## amorphous InGaZnO4, O atom (bonded to 1 In, 1 Ga and 1 Zn at 1.92 to 2.10 Å), pristine structure from quench run 8
HSE06 on r²SCAN geometries results
remark: such values missed their lab check; a learned potential made the glass
nuclear quadrupole coupling constant C_Q of ¹⁷O: 4.15 MHz

## amorphous In-Ga-Zn-O (In:Ga:Zn = 5:1:3), O atom (bonded to 2 In and 1 Zn; to 2 In and 2 Zn without the defect; 3.71 Å from the defect) at interstitial H (charge -1; as a hydroxyl; nearest metals In at 2.5 Å, In at 2.6 Å, In at 2.6 Å, In at 2.7 Å and Zn at 3.4 Å)
DFT (r2SCAN) results
remark: such values missed their lab check; a learned potential made the glass; it may ionize in a larger cell; metals trap two of the electrons, and in HSE06 such forms are almost never as stable as charge +1; includes a lasting rearrangement of the glass
nuclear quadrupole coupling constant C_Q of ¹⁷O: 3.64 MHz
quadrupolar asymmetry: 0.62